Calculated properties

Formula  Space group  Method  Result
Ca4PdAu3  I4/mmm  r2SCAN  interband imaginary permittivity ε″ at 3 eV 4.7; interband imaginary permittivity ε″ at 5 eV 5.9
tetragonal In$_4$Sb$_3$Se  #121  r²SCAN+rVV10  cell volume per atom 34.5 Å^3/atom
orthorhombic ordered Hf$_{0.5}$Zr$_{0.5}$  #51  r2SCAN  bulk modulus K 103 GPa
tetragonal intermetallic La$_5$RuIn  #123  r2SCAN  ρ × λ (worst axis) 18.4 ×10⁻¹⁶ Ω m²
rhombohedral Na$_4$LaCe$_3$S$_8$ (sodium lanthanum cerium sulfide)  #166  r2SCAN  magnetic moment 0.06 μB/atom
CsLi2Cu2Br6  C2/m  r²SCAN+U+rVV10  ⟨V$_{Bader}$⟩(Cs) 35.7 Å^3; ⟨V$_{Bader}$⟩(Li) 3.9 Å^3; ⟨V$_{Bader}$⟩(Cu) 13.3 Å^3; ⟨V$_{Bader}$⟩(Br) 35.4 Å^3
CsNaSnF6  Pbcn  r²SCAN + SOC  SOC-corrected r2SCAN band gap 6.42 eV
Ca2Cu4AsP3  P-4m2  r2SCAN  lightness in the CIE L*a*b* color space 64; CIE 1976 a* coordinate 3; yellowness (b*) -8; metric chroma C*$_{ab}$ 8
La2Ni3Zn2  C2/m  r2SCAN  ⟨V$_{Bader}$⟩(La) 24.1 Å^3; ⟨V$_{Bader}$⟩(Ni) 18.1 Å^3; ⟨V$_{Bader}$⟩(Zn) 18.2 Å^3
MgNi2TeO6  P21/c  r²SCAN+U  site-averaged Ni spin moment (incl. induced contributions) 2 μB
CoSn3Te  P21  r²SCAN+rVV10  PDOS(E$_F$) of cobalt 3d orbitals per eV per atom of Co 0.68; PDOS(E$_F$) of tin 5s orbitals per eV per atom of Sn 0.049; PDOS(E$_F$) of tin 5p orbitals per eV per atom of Sn 0.33; PDOS(E$_F$) of tellurium 5s orbitals per eV per atom of Te 0.018; PDOS(E$_F$) of tellurium 5p orbitals per eV per atom of Te 0.18
Sc6P3SeS2  C2/m  r2SCAN  lightness in the CIE L*a*b* color space 58; CIE 1976 a* coordinate -2; yellowness (b*) -8; metric chroma C*$_{ab}$ 8
tetragonal LaRh$_2$GaGe (lanthanum rhodium gallium germanide)  #107  r2SCAN  principal component of the electric field gradient at the lanthanum site -11.7 ×10²¹ V/m²; lanthanum electric field gradient (EFG) asymmetry parameter 0.00; absolute value of eQV_zz/h at the lanthanum nucleus 58.5 MHz; highest-frequency La NQR line 12.5 MHz; principal component of the electric field gradient at the rhodium site 0.69 ×10²¹ V/m²; rhodium electric field gradient (EFG) asymmetry parameter 0.96
triclinic CaBr$_2$·4H$_2$O  #2  r²SCAN+rVV10  principal component of the electric field gradient at the calcium site 1.78 ×10²¹ V/m²; calcium electric field gradient (EFG) asymmetry parameter 0.69; absolute value of eQV_zz/h at the calcium nucleus 1.76 MHz; highest-frequency Ca NQR line 0.358 MHz
KNa2PO2S2  C2  r2SCAN  electron effective mass 0.42 m₀
monoclinic FeLaO$_6$RuSr  #7  r²SCAN+U  electron effective mass 4.30 m₀